Simulation summary

Q: What does r2SCAN give for Ni2TiGe [Fm-3m]?
A: The ε1 at 633 nm is 18 and the imaginary permittivity ε″ at 633 nm is 15.